compound  space group  system  theory  remark  result
PtAlSi  F-43m  -  r²SCAN  -  energy of formation -0.80 eV/atom
POFCl2  P21/c, #14  P = 6 GPa  HSE06+D3(BJ)  without LO-TO splitting  top optical phonon 1360 cm-1
ordered Mg0.5Zn0.5O  Pmmn, #59  -  rigid-ion Morse (force field)  -  volume 9.3 Å³/atom
Sn3Si4C3  R3m, #160  +3% (0001) biaxial strain  PET-OMat-S (machine-learned potential)  -  lowest optical phonon at the zone centre (negative if imaginary) 59.38 cm⁻¹